{"compound": "orthorhombic Br3 Pb1 Tl1", "space_group": "Pnma", "method": "DFT (PBE)", "enthalpy of formation [eV atom⁻¹]": -1.0}
{"compound": "orthorhombic Co1 Cu1 Ge2", "space_group": "Pmn2_1", "method": "PET-OMat-S (machine-learned potential)", "enthalpy of formation [eV atom⁻¹]": 0.0}
{"compound": "PbHfSi3O9", "space_group": "P-6c2", "method": "r2SCAN meta-GGA", "enthalpy of formation [eV atom⁻¹]": -3.0}
{"compound": "cubic Cs1 K1 S1", "space_group": "F-43m", "method": "PET-OMAD-S (machine-learned potential)", "enthalpy of formation [eV atom⁻¹]": -1.0}
{"compound": "InAlO3", "space_group": "R32", "method": "DFT (PBE)", "enthalpy of formation [eV atom⁻¹]": -2.2}
{"compound": "InGaO3", "space_group": "R-3", "method": "PBE+D3", "remark": "doubtful: it includes the strain energy of another functional's geometry", "enthalpy of formation [eV atom⁻¹]": -1.7}
{"compound": "Cd3ZnS2Se2", "space_group": "Cm", "method": "DFT-LDA", "remark": "doubtful: it includes the strain energy of another functional's geometry", "enthalpy of formation [eV atom⁻¹]": -0.6}
{"compound": "MnReS4", "space_group": "P-1", "method": "DFT-LDA", "enthalpy of formation [eV atom⁻¹]": -0.8}
{"compound": "orthorhombic Mo1 Se2 Te2 W1", "space_group": "Pmn2_1", "method": "PBE+D3(BJ)", "enthalpy of formation [eV atom⁻¹]": -0.3}
{"compound": "orthorhombic Al2 Hf1 O5", "space_group": "Cmcm", "method": "DFT (PBEsol)", "enthalpy of formation [eV atom⁻¹]": -3.3}
{"compound": "monoclinic Nb1 S6 W2", "space_group": "Cm", "system": "freestanding sheet, 1-layer-thick film", "method": "PET-OMAD-S (machine-learned potential)", "remark": "doubtful: it includes the strain energy of another functional's geometry", "enthalpy of formation [eV atom⁻¹]": -1.0}
{"compound": "orthorhombic Mo1 S4 W1", "space_group": "Pmmn", "method": "DFT (PBE)", "remark": "doubtful: it includes the strain energy of another functional's geometry", "enthalpy of formation [eV atom⁻¹]": -0.8}
{"compound": "trigonal C1 Ge2 Si3", "space_group": "P3m1", "method": "DFT (PBE)", "remark": "doubtful: it includes the strain energy of another functional's geometry", "enthalpy of formation [eV atom⁻¹]": 0.4}
{"compound": "tetragonal Hf2 Nb1 O8 Ti1", "space_group": "I-4m2", "method": "DFT (PBE)", "enthalpy of formation [eV atom⁻¹]": -3.0}
{"compound": "PbS", "space_group": "P63mc", "expt.": "PbS (Fm-3m): formation enthalpy = -100.4 kJ/mol (298 K)", "method": "PET-OMAD-S (machine-learned potential)", "enthalpy of formation [eV atom⁻¹]": -0.5}
{"compound": "rhombohedral Ge2 Si5 Sn3", "space_group": "R3m", "method": "revPBE", "enthalpy of formation [eV atom⁻¹]": 0.1}
{"compound": "NbWS2Se2", "space_group": "P-6m2", "method": "rev-vdW-DF2", "enthalpy of formation [eV atom⁻¹]": -0.9}
{"compound": "CaAl2Si2", "space_group": "P-3m1", "method": "PBE+D4", "remark": "doubtful: it includes the strain energy of another functional's geometry", "enthalpy of formation [eV atom⁻¹]": -0.3}
{"compound": "AgCu", "space_group": "C2/m", "method": "MACE-MPA-0 (machine-learned potential)", "enthalpy of formation [eV atom⁻¹]": 0.1}
{"compound": "monoclinic Al3 As2 Ga1 Sb2", "space_group": "Pm", "method": "SevenNet-0 (machine-learned potential)", "enthalpy of formation [eV atom⁻¹]": -0.3}
{"compound": "tetragonal Cd1 Mo1 O6 Te1", "space_group": "P-42_1m", "system": "freestanding sheet, 1-layer-thick film", "method": "DFT-LDA", "remark": "doubtful: it includes the strain energy of another functional's geometry", "enthalpy of formation [eV atom⁻¹]": -1.8}
{"compound": "orthorhombic Ga4 P1 Sb3", "space_group": "Amm2", "method": "r2SCAN meta-GGA", "remark": "doubtful: it includes the strain energy of another functional's geometry", "enthalpy of formation [eV atom⁻¹]": -0.2}
{"compound": "N-phase NaNbO3", "expt.": "NaNbO3 (rhombic, Pbcm): formation enthalpy = -1325 kJ/mol (298 K)", "method": "DFT (PBE)", "enthalpy of formation [eV atom⁻¹]": -2.5}
{"compound": "monoclinic Hg2 Mg2 Te5 Zn1", "space_group": "Cm", "method": "PBE+D3", "remark": "doubtful: it includes the strain energy of another functional's geometry", "enthalpy of formation [eV atom⁻¹]": -0.4}